Compound  Symmetry  Case  Method  Remark  Result  experimental value
In₂Ga₂NAs₃  R3m, rhombohedral  -  PET-OMat-S (machine-learned potential)  -  formation energy per atom 0.0 eV per atom  -
SrCaOTe  P63mc  -  HSE  -  volume 28 Å^3/atom  -
Hf2ZrTiS8  Pm  -  rVV10  -  formation energy per atom -1.6 eV per atom  -
Sc₃Y₂Al₂N₇  R3̄m, rhombohedral  -  TASK  -  effective mass of electrons 0.32 m0  -
Zr₂GaC  P6₃/mmc, hexagonal  -  GGA-PBEsol  -  formation energy per atom -0.8 eV per atom  -
CaScGa  P63/mmc  -  N12  -  volume 23 Å^3/atom  -
VCrC  P3m1, trigonal  -  r²SCAN  doubtful: the cells may be in different spin or electronic states, so their differences needn't come from the stated change; without LO-TO splitting  highest optical phonon frequency at Γ 697 1/cm  -
LiBaBO₃  C2/m, monoclinic  -  GGA-PBEsol  -  lowest zone-centre optic mode frequency (negative when imaginary) -146.2 1/cm; relative permittivity εr (electronic contribution, averaged over directions) 3.369; isotropically averaged refractive index n(λ → ∞) 1.836  -
LuAuF₆  R3̄, rhombohedral  in the unit cell of YAuF₆  rev-vdW-DF2+U+SOC  -  D(E) averaged from about 0.2 eV below to about 0.2 eV above EF 0.807 states/eV per atom  -
marcasite-type RuAs2  Pnnm  -  PBEsol+DMFT  -  calculated band gap Eg 0.5 eV  band gap = 0.8 eV
Nb₅W₃  P4/mmm, tetragonal  -  PET-OMAD-S (machine-learned potential)  -  volume 17 Å^3/atom  -
ordered ZnS₀.₄Se₀.₆  I4̄m2, tetragonal  -  GGA-PBEsol  without LO-TO splitting  highest optical phonon frequency at Γ 315 1/cm  -